Relaxed structures from a DFT study of Al on Zr's site at the coherent twin boundary through the cations on (111) in ZrN (Fm-3m)

They can include metastable forms and reference structures, such as a clean host or a free molecule. Learned potentials proposed many of the starting structures, and made any amorphous part.

A guest at one site (AlN126Zr125), relaxed in r2SCAN:
252
Lattice="9.7285 0 0 -4.8643 8.4252 0 0 0 37.2119" pbc="T T T"
Zr 1.621 0.936 1.283
Zr 4.865 0.937 1.279
Zr 8.107 0.937 1.279
Zr -0.001 3.744 1.279
Zr 3.244 3.744 1.279
Zr 6.486 3.745 1.278
Zr -1.622 6.552 1.279
Zr 1.621 6.553 1.272
Zr 4.865 6.552 1.279
N 0.001 1.872 2.595
N 3.242 1.872 2.595
N 6.486 1.874 2.594
N -1.623 4.68 2.594
N 1.621 4.678 2.592
N 4.865 4.68 2.594
N -3.243 7.49 2.595
N -0.002 7.49 2.592
N 3.245 7.49 2.592
Zr 0.001 0 3.919
Zr 3.242 0 3.919
Zr -1.618 2.807 3.916
Zr 1.621 2.808 3.919
Zr 4.861 2.807 3.916
Zr -3.243 5.62 3.916
Zr 0.001 5.618 3.912
Zr 3.242 5.618 3.912
Zr 1.621 8.424 3.912
N 1.621 6.553 5.248
N 1.621 0.936 5.262
N 4.86 0.938 5.266
N 8.111 0.938 5.266
N 0 3.74 5.266
N 3.243 3.74 5.266
N 6.486 3.745 5.257
N -1.625 6.555 5.266
N 4.868 6.555 5.266
Zr 0.018 1.862 6.6
Zr 3.224 1.862 6.6
Zr 6.486 1.872 6.57
Zr -1.621 4.681 6.57
Zr 1.621 4.694 6.561
Zr 4.864 4.681 6.57
Zr -3.243 7.51 6.6
Zr 0.011 7.483 6.561
Zr 3.232 7.483 6.561
N 0.017 0.01 7.852
N 3.225 0.01 7.852
N 6.486 0.003 7.853
N -1.62 2.807 7.852
N 1.621 2.788 7.852
N 4.862 2.807 7.852
N -3.243 5.619 7.852
N -0.002 5.615 7.853
N 3.245 5.615 7.853
Zr 4.859 0.929 9.239
Zr 8.112 0.929 9.239
Zr 0.009 3.744 9.239
Zr 3.234 3.744 9.239
Zr 6.486 3.745 9.248
Zr -1.618 6.561 9.239
Zr 1.621 6.553 9.245
Zr 4.861 6.561 9.239
Al 1.621 0.936 9.464
N 6.486 0.004 10.636
N 0.098 0.056 10.593
N 3.145 0.056 10.593
N 1.621 2.696 10.593
N -1.614 2.804 10.641
N 4.857 2.804 10.641
N -3.243 5.626 10.641
N -0.003 5.615 10.636
N 3.246 5.615 10.636
Zr 6.486 1.872 11.92
Zr -1.622 4.681 11.92
Zr 1.621 4.678 11.916
Zr 4.864 4.681 11.92
Zr -0.002 7.49 11.916
Zr 3.245 7.49 11.916
Zr 0 1.872 11.953
Zr 3.243 1.872 11.953
Zr -3.243 7.489 11.953
N 1.621 0.936 13.248
N 4.873 0.929 13.232
N 8.098 0.929 13.232
N 6.486 3.745 13.238
N 0.001 3.756 13.232
N 3.241 3.756 13.232
N -1.611 6.549 13.232
N 4.854 6.549 13.232
N 1.621 6.553 13.221
Zr 0.003 0.002 14.58
Zr 3.24 0.002 14.58
Zr 6.486 0.006 14.572
Zr -1.612 2.803 14.573
Zr 1.621 2.805 14.58
Zr 4.855 2.803 14.573
Zr -3.243 5.628 14.573
Zr -0.005 5.614 14.572
Zr 3.248 5.614 14.572
N -0.003 1.874 15.911
N 3.246 1.874 15.911
N 6.486 1.874 15.902
N -1.623 4.68 15.902
N 1.621 4.682 15.897
N 4.866 4.68 15.902
N -3.243 7.486 15.911
N 0.001 7.488 15.897
N 3.241 7.488 15.897
Zr 1.621 0.936 17.213
Zr 4.866 0.933 17.222
Zr 8.105 0.933 17.222
Zr 0.002 3.748 17.222
Zr 3.241 3.748 17.222
Zr 6.486 3.745 17.218
Zr -1.618 6.553 17.222
Zr 1.621 6.553 17.219
Zr 4.861 6.553 17.222
N 0.004 0.002 18.547
N 3.239 0.002 18.547
N 6.486 0.002 18.548
N -1.621 2.808 18.542
N 1.621 2.804 18.547
N 4.863 2.808 18.542
N -3.243 5.618 18.542
N -0.002 5.616 18.548
N 3.245 5.616 18.548
Zr -0.003 1.874 19.876
Zr 3.246 1.874 19.876
Zr 6.486 1.874 19.873
Zr -1.623 4.68 19.873
Zr 1.621 4.682 19.873
Zr 4.866 4.68 19.873
Zr -3.243 7.486 19.876
Zr 0.001 7.488 19.873
Zr 3.241 7.488 19.873
N 1.621 0.936 21.183
N 4.865 0.934 21.189
N 8.107 0.934 21.189
N 0.001 3.746 21.189
N 3.241 3.746 21.189
N 6.486 3.745 21.191
N -1.619 6.553 21.189
N 1.621 6.553 21.19
N 4.862 6.553 21.189
Zr 0.004 0.002 22.513
Zr 3.239 0.002 22.513
Zr 6.486 0.001 22.509
Zr -1.62 2.807 22.51
Zr 1.621 2.804 22.513
Zr 4.863 2.807 22.51
Zr -3.243 5.619 22.51
Zr -0.001 5.616 22.509
Zr 3.244 5.616 22.509
N -0.002 1.874 23.863
N 3.245 1.874 23.863
N 6.486 1.875 23.862
N -1.624 4.679 23.862
N 1.621 4.683 23.862
N 4.866 4.679 23.862
N -3.243 7.486 23.863
N 0.002 7.488 23.862
N 3.241 7.488 23.862
Zr 1.621 0.936 25.167
Zr 4.863 0.936 25.169
Zr 8.109 0.936 25.169
Zr 0.001 3.743 25.169
Zr 3.242 3.743 25.169
Zr 6.486 3.745 25.174
Zr -1.622 6.554 25.169
Zr 1.621 6.553 25.175
Zr 4.865 6.554 25.169
N 0.001 0 26.453
N 3.242 0 26.453
N 6.486 0 26.451
N -1.621 2.808 26.451
N 1.621 2.807 26.453
N 4.864 2.808 26.451
N -3.243 5.617 26.451
N 0 5.617 26.451
N 3.243 5.617 26.451
Zr 0 1.872 27.855
Zr 3.243 1.872 27.855
Zr 6.486 1.871 27.855
Zr -1.621 4.681 27.855
Zr 1.621 4.68 27.855
Zr 4.864 4.681 27.855
Zr -3.243 7.489 27.855
Zr 0 7.489 27.855
Zr 3.243 7.489 27.855
N 0 0 29.257
N 3.243 0 29.257
N -1.622 2.809 29.257
N 1.621 2.809 29.257
N 4.865 2.809 29.257
N -3.243 5.616 29.257
N 0.001 5.617 29.257
N 3.242 5.617 29.257
N 1.621 8.424 29.257
Zr 1.621 0.936 30.534
Zr 4.864 0.936 30.536
Zr 8.107 0.936 30.536
Zr 0 3.744 30.536
Zr 3.243 3.744 30.536
Zr 6.486 3.745 30.535
Zr -1.622 6.553 30.536
Zr 1.621 6.553 30.535
Zr 4.864 6.553 30.536
N 0.001 1.872 31.846
N 3.242 1.872 31.846
N 6.486 1.873 31.845
N -1.622 4.68 31.845
N 1.621 4.681 31.845
N 4.865 4.68 31.845
N -3.243 7.49 31.846
N 0 7.489 31.845
N 3.242 7.489 31.845
Zr 0.001 0 33.199
Zr 3.242 0 33.199
Zr 6.486 0 33.2
Zr -1.622 2.809 33.198
Zr 1.621 2.808 33.199
Zr 4.865 2.809 33.198
Zr -3.243 5.616 33.198
Zr 0 5.617 33.2
Zr 3.243 5.617 33.2
N 1.621 0.936 34.52
N 4.864 0.936 34.519
N 8.108 0.936 34.519
N 0 3.744 34.519
N 3.243 3.744 34.519
N 6.486 3.745 34.521
N -1.622 6.553 34.519
N 1.621 6.553 34.519
N 4.865 6.553 34.519
Zr 0 1.872 35.832
Zr 3.243 1.872 35.832
Zr 6.486 1.871 35.833
Zr -1.62 4.681 35.833
Zr 1.621 4.681 35.832
Zr 4.863 4.681 35.833
Zr -3.243 7.489 35.832
Zr 0 7.489 35.832
Zr 3.243 7.489 35.832
N 0.001 0.001 37.162
N 3.242 0.001 37.162
N 6.486 0.001 37.162
N -1.621 2.808 37.162
N 1.621 2.807 37.162
N 4.864 2.808 37.162
N -3.243 5.618 37.162
N -0.001 5.616 37.162
N 3.244 5.616 37.162

A guest at one site (AlN126Zr125), relaxed in r2SCAN:
252
Lattice="9.7285 0 0 -4.8643 8.4252 0 0 0 37.2119" pbc="T T T"
N 0.103 0.059 0.029
N 3.14 0.059 0.029
N 1.621 2.689 0.029
Al 1.621 0.936 1.26
Zr 4.859 0.936 1.279
Zr 8.112 0.936 1.279
Zr 0.002 3.74 1.279
Zr 3.24 3.74 1.279
Zr 6.486 3.745 1.27
Zr -1.624 6.557 1.279
Zr 1.621 6.553 1.269
Zr 4.867 6.557 1.279
N 0.11 1.809 2.493
N 3.133 1.809 2.493
N -3.243 7.616 2.493
N 6.486 1.875 2.583
N -1.624 4.679 2.583
N 1.621 4.676 2.582
N 4.867 4.679 2.583
N -0.004 7.491 2.582
N 3.247 7.491 2.582
Zr 0.012 0.007 3.892
Zr 3.231 0.007 3.892
Zr 1.621 2.795 3.892
Zr 4.876 2.815 3.9
Zr 8.096 2.815 3.9
Zr 0.005 5.619 3.89
Zr 3.238 5.619 3.89
Zr 6.486 5.604 3.9
Zr 1.621 8.42 3.89
N 1.621 0.936 5.243
N 4.867 0.939 5.241
N 8.105 0.939 5.241
N -0.004 3.745 5.241
N 3.247 3.745 5.241
N 6.486 3.745 5.242
N -1.623 6.549 5.241
N 4.866 6.549 5.241
N 1.621 6.553 5.251
Zr 0.007 1.868 6.549
Zr 3.236 1.868 6.549
Zr -3.243 7.497 6.549
Zr 6.486 1.87 6.552
Zr -1.619 4.682 6.552
Zr 1.621 4.677 6.55
Zr 4.862 4.682 6.552
Zr -0.004 7.491 6.55
Zr 3.246 7.491 6.55
N 3.244 -0.001 7.836
N 6.486 0.001 7.836
N 9.727 -0.001 7.836
N -1.621 2.808 7.829
N 1.621 2.81 7.836
N 4.864 2.808 7.829
N -3.243 5.617 7.829
N -0.001 5.616 7.836
N 3.243 5.616 7.836
Zr 1.621 0.936 9.236
Zr 4.865 0.936 9.237
Zr 8.107 0.936 9.237
Zr 0 3.745 9.237
Zr 3.243 3.745 9.237
Zr 6.486 3.745 9.239
Zr -1.621 6.553 9.237
Zr 1.621 6.553 9.237
Zr 4.864 6.553 9.237
N 0 0 10.641
N 3.243 0 10.641
N 6.486 0 10.641
N -1.621 2.808 10.639
N 1.621 2.809 10.641
N 4.864 2.808 10.639
N -3.243 5.617 10.639
N 0 5.617 10.641
N 3.243 5.617 10.641
Zr 0 1.872 11.921
Zr 3.243 1.872 11.921
Zr 6.486 1.872 11.92
Zr -1.621 4.681 11.92
Zr 1.621 4.681 11.92
Zr 4.864 4.681 11.92
Zr -3.243 7.489 11.921
Zr 0 7.489 11.92
Zr 3.243 7.489 11.92
N 1.621 0.936 13.231
N 4.864 0.936 13.23
N 8.108 0.936 13.23
N 0 3.744 13.23
N 3.242 3.744 13.23
N 6.486 3.745 13.229
N -1.621 6.553 13.23
N 1.621 6.553 13.231
N 4.864 6.553 13.23
Zr 0 0 14.585
Zr 3.242 0 14.585
Zr 6.486 0.001 14.584
Zr -1.622 2.809 14.584
Zr 1.621 2.808 14.585
Zr 4.865 2.809 14.584
Zr -3.243 5.616 14.584
Zr -0.001 5.616 14.584
Zr 3.243 5.616 14.584
N -0.001 1.873 15.906
N 3.243 1.873 15.906
N 6.486 1.872 15.907
N -1.621 4.681 15.907
N 1.621 4.682 15.907
N 4.864 4.681 15.907
N -3.243 7.488 15.906
N 0.001 7.488 15.907
N 3.242 7.488 15.907
Zr 1.621 0.936 17.22
Zr 4.863 0.936 17.22
Zr 8.108 0.936 17.22
Zr 0 3.744 17.22
Zr 3.243 3.744 17.22
Zr 6.486 3.745 17.22
Zr -1.622 6.554 17.22
Zr 1.621 6.553 17.221
Zr 4.865 6.554 17.22
N 6.486 0 18.55
N 0 5.617 18.55
N 3.243 5.617 18.55
N 0 0 18.551
N 3.243 0 18.551
N -1.622 2.809 18.55
N 1.621 2.809 18.551
N 4.865 2.809 18.55
N -3.243 5.616 18.55
Zr 0 1.872 19.881
Zr 3.243 1.872 19.881
Zr 6.486 1.872 19.881
Zr -1.621 4.681 19.881
Zr 1.621 4.681 19.881
Zr 4.864 4.681 19.881
Zr -3.243 7.489 19.881
Zr 0 7.489 19.881
Zr 3.243 7.489 19.881
N 1.621 0.936 21.195
N 4.864 0.936 21.195
N 8.107 0.936 21.195
N 0 3.745 21.195
N 3.242 3.745 21.195
N 6.486 3.745 21.195
N -1.621 6.553 21.195
N 1.621 6.553 21.197
N 4.864 6.553 21.195
Zr 0 0 22.517
Zr 3.243 0 22.517
Zr 6.486 0.001 22.517
Zr -1.622 2.809 22.517
Zr 1.621 2.808 22.517
Zr 4.864 2.809 22.517
Zr -3.243 5.617 22.517
Zr -0.001 5.616 22.517
Zr 3.244 5.616 22.517
N -0.001 1.873 23.871
N 3.243 1.873 23.871
N 6.486 1.872 23.871
N -1.621 4.681 23.871
N 1.621 4.681 23.87
N 4.864 4.681 23.871
N -3.243 7.488 23.871
N 0 7.489 23.87
N 3.242 7.489 23.87
Zr 1.621 0.936 25.18
Zr 4.864 0.936 25.181
Zr 8.107 0.936 25.181
Zr 0 3.744 25.181
Zr 3.243 3.744 25.181
Zr 6.486 3.745 25.179
Zr -1.621 6.553 25.181
Zr 1.621 6.553 25.179
Zr 4.864 6.553 25.181
N 0 0 26.462
N 3.242 0 26.462
N 6.486 -0.001 26.462
N -1.622 2.808 26.462
N 1.621 2.808 26.462
N 4.864 2.808 26.462
N -3.243 5.617 26.462
N 0.001 5.617 26.462
N 3.242 5.617 26.462
Zr 0 1.873 27.865
Zr 3.243 1.873 27.865
Zr 6.486 1.872 27.866
Zr -1.621 4.681 27.866
Zr 1.621 4.681 27.865
Zr 4.864 4.681 27.866
Zr -3.243 7.489 27.865
Zr 0 7.489 27.865
Zr 3.243 7.489 27.865
N 0.001 0.001 29.269
N 3.242 0.001 29.269
N 6.486 0.001 29.268
N -1.621 2.808 29.27
N 1.621 2.807 29.269
N 4.864 2.808 29.27
N -3.243 5.617 29.27
N -0.001 5.616 29.268
N 3.244 5.616 29.268
Zr 4.864 0.935 30.547
Zr 8.107 0.935 30.547
Zr 0.001 3.745 30.547
Zr 3.242 3.745 30.547
Zr 6.486 3.745 30.549
Zr -1.621 6.554 30.547
Zr 1.621 6.553 30.546
Zr 4.863 6.554 30.547
Zr 1.621 0.936 30.555
N -0.002 1.873 31.857
N 3.245 1.873 31.857
N 6.486 1.873 31.857
N -1.622 4.68 31.857
N 1.621 4.68 31.859
N 4.865 4.68 31.857
N -3.243 7.487 31.857
N 0 7.489 31.859
N 3.243 7.489 31.859
Zr 0.001 0.001 33.216
Zr 3.242 0.001 33.216
Zr 6.486 0.003 33.216
Zr -1.613 2.804 33.215
Zr 1.621 2.807 33.216
Zr 4.856 2.804 33.215
Zr -3.243 5.626 33.215
Zr -0.003 5.615 33.216
Zr 3.246 5.615 33.216
N 1.621 0.936 34.534
N 4.863 0.934 34.537
N 8.109 0.934 34.537
N 0.002 3.744 34.537
N 3.241 3.744 34.537
N 6.486 3.745 34.524
N -1.621 6.555 34.537
N 1.621 6.553 34.534
N 4.864 6.555 34.537
Zr 0.006 1.869 35.845
Zr 3.237 1.869 35.845
Zr 6.486 1.871 35.843
Zr -1.621 4.681 35.843
Zr 1.621 4.692 35.834
Zr 4.863 4.681 35.843
Zr -3.243 7.496 35.845
Zr 0.01 7.483 35.834
Zr 3.233 7.483 35.834
N -1.617 2.806 37.164
N 4.86 2.806 37.164
N -3.243 5.622 37.164
N 0.001 5.618 37.162
N 3.242 5.618 37.162
N 1.621 8.424 37.162
